DFT results

We ran PBEsol on AgCdI<sub>3</sub> [C2/m] and found that its Debye temperature from elastic constants is 101.4 K.
When Mg<sub>3</sub>Pt<sub>2</sub>Au [P4/mmm] ((110) biaxial strain, ε = -1.5%) is calculated with HSE06, the mean atomic volume is 15.9 Å³/atom.
When CaHfGa [P4/nmm] is calculated with PET-MAD-S 1.6 (machine-learned potential), the elastic constant C<sub>44</sub> is 32.68 GPa, the Poisson's ratio (Voigt–Reuss–Hill average) is 0.264, the longitudinal sound velocity v<sub>l</sub> (polycrystalline) is 3.854 km s⁻¹, the transverse acoustic velocity v<sub>T</sub> in polycrystalline form is 2.184 km s⁻¹ and the Debye temperature from elastic constants is 247.4 K.
When ZnIn<sub>2</sub>GeN<sub>4</sub> [I-42m] is calculated with PBEsol (remark: without LO-TO splitting), the highest-frequency Γ mode without LO–TO splitting is 678 cm-1.
We ran HSE06 on Ba<sub>2</sub>OsBiO<sub>6</sub> [R-3] (uniaxial strain ε = -1.5% along [1-100]) (remark: not the ground state; doubtful: the cells may differ in a second way, such as a distortion that only some of them made, so their differences needn't come from the stated change) and found that its theoretical bandgap energy is 2.11 eV.
When LaTiC [Pmmn] (on the lattice of LaScC) is calculated with r2SCAN, the average nearest-neighbor distance ⟨d<sub>NN</sub>⟩ is 2.308 Å and the avg. NN distance at the Ti site (4 neighbors) is 2.241 Å.
We ran PBEsol on Lu<sub>2</sub>RuAgC [P4/mmm] and found that its E<sub>f</sub> is -0.39 eV atom⁻¹.
When Ag2O3 [Fdd2] (+3% uniaxial strain along [001]) is calculated with SevenNet-l3i5+D3(BJ) (machine-learned potential), the energy difference ΔE with respect to the unstrained lattice is 1.452 meV atom⁻¹ and the uniaxial stress (tension positive) is 1.153 GPa.
We ran r2SCAN on KAgCdSeS [P-1] and found that its softest optical mode frequency at q = 0 (negative if unstable) is 20.48 cm-1, its ⟨ε<sub>∞</sub>⟩ is 4.690 and its n<sub>avg</sub> (long-wavelength limit, mean over directions) is 2.166.
When NbPtSi [P6<sub>3</sub>mc] (in the HfPtSi lattice) is calculated with LDA (VWN), the theoretical bandgap energy is 0.00 eV.
When InAl3N4 [Amm2] (-2.4% uniaxial strain along [100]) is calculated with r2SCAN, the energy difference ΔE with respect to the unstrained lattice is 6.270 meV atom⁻¹ and the uniaxial stress (tension positive) is -7.136 GPa.
We ran r²SCAN+SOC on MoGeC<sub>2</sub> [P3m1] and found that its DOS near E<sub>F</sub> (about ±0.2 eV) is 0.422 states/eV per atom.
We ran PBEsol on W<sub>3</sub>TiCN<sub>3</sub> [P4mm] and found that its mean atomic volume is 10.0 Å³/atom.
We ran PBEsol on ZrNiCuSi<sub>2</sub> [I-4m2] (remark: without LO-TO splitting) and found that its highest-frequency Γ mode without LO–TO splitting is 513 cm-1.
We ran LDA on ordered OsAl<sub>0.5</sub>In<sub>0.5</sub>O<sub>4</sub> [P-1] and found that its DOS near E<sub>F</sub> (about ±0.4 eV) is 0.538 states/eV per atom, its spin polarisation near the Fermi level is -2.27 % and its largest on-site spin moment is 0.267 μB.
When Ti<sub>8</sub>Mo<sub>2</sub>NiPt [I4/mmm] is calculated with HSE03 (remark: doubtful: the cell and its end members may not have kept one structure), the ΔE<sub>mix</sub> vs. P4/mmm Ti<sub>4</sub>MoNi and P4/mmm Ti<sub>4</sub>MoPt is -6.436 meV atom⁻¹.
When BaS<sub>2</sub> [Immm] ((010) biaxial strain, ε = +3.6%) is calculated with HSE06, the largest S–ligand distance in the first coordination shell is 2.089 Å and the lattice strain perpendicular to the (010) planes is -2.660 %.
We ran WC on Hf<sub>4</sub>TaW<sub>3</sub>Si<sub>4</sub> [I-42m] and found that its DOS near E<sub>F</sub> (about ±0.4 eV) is 0.487 states/eV per atom.
When YTaN2 [P63/mmc] is calculated with HSE06, the DOS near E<sub>F</sub> (about ±0.2 eV) is 0.016 states/eV per atom, the shear modulus (VRH average) is 184.8 GPa, the Young's modulus E in the Hill approximation is 450.9 GPa, the elastic constant C<sub>11</sub> is 502.3 GPa, the elastic constant C<sub>12</sub> is 147.5 GPa and the elastic constant C<sub>13</sub> is 139.9 GPa.
We ran HSE06 on LuAlTa2O8 [Cmmm] and found that its E<sub>f</sub> is -3.11 eV atom⁻¹.
When Rb2CuAuC4 [Pmmm] is calculated with MS1, the hole conductivity effective mass (directional harmonic mean) is 1.128 m₀ and the ΔE<sub>mix</sub> vs. P42/mmc RbCuC<sub>2</sub> and P42/mmc RbAuC<sub>2</sub> is 0.174 meV atom⁻¹.
When ordered Mg<sub>0.5</sub>Hg<sub>0.5</sub>S [Pmn2<sub>1</sub>] is calculated with HSE06, the E<sub>f</sub> is -0.85 eV atom⁻¹.
We ran r2SCAN on ordered In<sub>0.25</sub>Ga<sub>0.75</sub>P<sub>0.5</sub>Sb<sub>0.5</sub> [P-4m2] (remark: without LO-TO splitting) and found that its highest-frequency Γ mode without LO–TO splitting is 327 cm-1.
When RbAgSe [P4/nmm] is calculated with r2SCAN, the theoretical bandgap energy is 0.95 eV.
When ordered Sn<sub>2</sub>Te<sub>2</sub>Se<sub>0.5</sub>S<sub>0.5</sub> [P2/m] is calculated with rVV10, the E<sub>f</sub> is -0.27 eV atom⁻¹.
We ran r2SCAN on ordered W<sub>0.5</sub>Mo<sub>0.5</sub>Ge<sub>0.5</sub>Si<sub>1.5</sub> [Cm] and found that its DOS near E<sub>F</sub> (about ±0.2 eV) is 0.075 states/eV per atom, its unscreened plasma energy averaged over polarisation directions is 2.488 eV and its direction-averaged resistivity scaling figure of merit (ρ<sub>0λ</sub>) is 54.55 10⁻¹⁶ Ω m².
When ordered Mg<sub>0.75</sub>Hg<sub>0.25</sub>Te [P-43m] is calculated with WC, the mean atomic volume is 34.1 Å³/atom.
When V3S2 [I4/mmm] is calculated with r2SCAN, the DOS near E<sub>F</sub> (about ±0.2 eV) is 0.633 states/eV per atom.
We ran PET-OMat-S (machine-learned potential) on MgY<sub>2</sub>N [P6<sub>3</sub>/mmc] and found that its mean atomic volume is 22.1 Å³/atom.
When TlGa2Al3As6 [P3m1] is calculated with PET-OMat-S (machine-learned potential), the bulk modulus K is 59 GPa.
When Ti<sub>2</sub>Ru<sub>3</sub>PtAl<sub>2</sub> [P4/mmm] is calculated with optB88-vdW, the mean atomic volume is 14.5 Å³/atom.
We ran WC on LaCoGe<sub>3</sub> [I4mm] (remark: doubtful: it includes the strain energy of another functional's geometry) and found that its E<sub>f</sub> is -0.67 eV atom⁻¹.